Mg2Cr2S5 (space group C2/m)
functional: r2SCAN+rVV10
density: 3.24 g/cm^3
cohesive energy: 4.27 eV atom⁻¹

NiTa4N3 (space group P63/mmc)
functional: r2SCAN meta-GGA
density: 14.54 g/cm^3
signed distance to the hull of all other phases (positive above): 275 meV atom⁻¹
cohesive energy: 7.20 eV atom⁻¹
total DOS at the Fermi energy: 0.62 per eV per atom

B1 N1 (space group P6_3/mmc)
functional: r2SCAN meta-GGA
density: 2.21 g/cm^3
cohesive energy: 6.87 eV atom⁻¹
expt.: density 2.25 g/cm³ (graphite-like, crystal specific gravity), cohesive energy 6.6 eV per atom (hexagonal)

Ca1 Ge1 Mn3 (space group P4/nmm)
functional: r2SCAN meta-GGA
density: 4.86 g/cm^3
signed distance to the hull of all other phases (positive above): 57 meV atom⁻¹
cohesive energy: 3.44 eV atom⁻¹
total DOS at the Fermi energy: 0.33 per eV per atom

NbVO4F2 (space group P3)
functional: r2SCAN+rVV10
density: 4.11 g/cm^3
signed distance to the hull of all other phases (positive above): 36 meV atom⁻¹
cohesive energy: 5.98 eV atom⁻¹

Ca2 Cu3 Nd2 O8 (space group I4/mmm)
functional: r2SCANh
density: 6.26 g/cm^3

B1 Sc3 Se6 (space group C2/m)
functional: r2SCAN+rVV10
density: 4.54 g/cm^3
signed distance to the hull of all other phases (positive above): 156 meV atom⁻¹
cohesive energy: 4.89 eV atom⁻¹

Be3P2 (space group P-3m1)
functional: r2SCAN meta-GGA
density: 2.21 g/cm^3
cohesive energy: 3.89 eV atom⁻¹
expt.: Be3P2 (cubic, Ia-3): density 2.24 g/cm³ (298 K)

YCoCH (space group P4_2/mmc)
functional: r2SCAN meta-GGA
density: 5.87 g/cm^3
cohesive energy: 5.05 eV atom⁻¹
total DOS at the Fermi energy: 0.151 per eV per atom

As4 Co1 Fe1 Rh1 Sb1 (space group Cc)
functional: r2SCAN+rVV10
density: 7.81 g/cm^3
signed distance to the hull of all other phases (positive above): 187 meV atom⁻¹
cohesive energy: 4.03 eV atom⁻¹
total DOS at the Fermi energy: 0.32 per eV per atom

As1 S5 Y1 Zr1 (space group P2_1)
functional: r2SCAN+rVV10
density: 4.24 g/cm^3
signed distance to the hull of all other phases (positive above): 59 meV atom⁻¹
cohesive energy: 5.05 eV atom⁻¹

F2 Te3 Zr2 (space group C2/m)
functional: r2SCAN+rVV10
density: 5.52 g/cm^3
signed distance to the hull of all other phases (positive above): 102 meV atom⁻¹
cohesive energy: 5.07 eV atom⁻¹

GaBAs2 (space group I-42d)
functional: r2SCAN meta-GGA
density: 5.40 g/cm^3
signed distance to the hull of all other phases (positive above): 114 meV atom⁻¹
cohesive energy: 3.87 eV atom⁻¹

Ge1 O6 V2 (space group P4_2/mnm)
functional: r2SCAN meta-GGA
density: 5.19 g/cm^3
signed distance to the hull of all other phases (positive above): 17 meV atom⁻¹
cohesive energy: 5.71 eV atom⁻¹

Ga2 Hf1 S6 Zn1 (space group P-1)
functional: r2SCAN+rVV10
density: 4.58 g/cm^3
signed distance to the hull of all other phases (positive above): 29 meV atom⁻¹
cohesive energy: 4.43 eV atom⁻¹

Mn11 Pd21 (space group P4/mmm)
functional: r2SCAN meta-GGA
density: 9.92 g/cm^3
signed distance to the hull of all other phases (positive above): 22 meV atom⁻¹
cohesive energy: 4.24 eV atom⁻¹
total DOS at the Fermi energy: 0.45 per eV per atom

As1 In1 Se3 (space group R-3)
functional: r2SCAN+rVV10
density: 5.43 g/cm^3
signed distance to the hull of all other phases (positive above): 100 meV atom⁻¹
cohesive energy: 3.07 eV atom⁻¹

Y3CuO5 (space group P21/m)
functional: r2SCAN meta-GGA
density: 5.30 g/cm^3
signed distance to the hull of all other phases (positive above): 57 meV atom⁻¹

Ga1 N4 Sc1 Zn1 Zr1 (space group Pc)
functional: r2SCAN meta-GGA
density: 5.16 g/cm^3
signed distance to the hull of all other phases (positive above): 128 meV atom⁻¹
cohesive energy: 5.29 eV atom⁻¹

Be1 N2 Sn2 (space group P1)
functional: r2SCAN+rVV10
density: 5.92 g/cm^3
signed distance to the hull of all other phases (positive above): 90 meV atom⁻¹
cohesive energy: 4.42 eV atom⁻¹
total DOS at the Fermi energy: 0.12 per eV per atom

TiTaO3F3 (space group R3)
functional: r2SCAN meta-GGA
density: 4.89 g/cm^3
signed distance to the hull of all other phases (positive above): 7 meV atom⁻¹
cohesive energy: 6.39 eV atom⁻¹

K3Ca2Ni4Fe2O16 (space group P-3m1)
functional: r2SCAN meta-GGA
density: 3.69 g/cm^3
signed distance to the hull of all other phases (positive above): 57 meV atom⁻¹
cohesive energy: 4.54 eV atom⁻¹
total DOS at the Fermi energy: 0.22 per eV per atom

Ca1 Te1 (space group F-43m)
functional: r2SCAN+rVV10
density: 3.19 g/cm^3
cohesive energy: 3.96 eV atom⁻¹
expt.: Ca1 Te1 (B1, Fm-3m): density 4.33 g/cm³; Ca1 Te1 (Fm-3m): cohesive energy 662 kJ/mol (heats of formation)

Ca1 Ga1 N5 Sc2 Zr1 (space group P3m1)
functional: r2SCAN meta-GGA
density: 4.89 g/cm^3
signed distance to the hull of all other phases (positive above): 77 meV atom⁻¹
cohesive energy: 5.89 eV atom⁻¹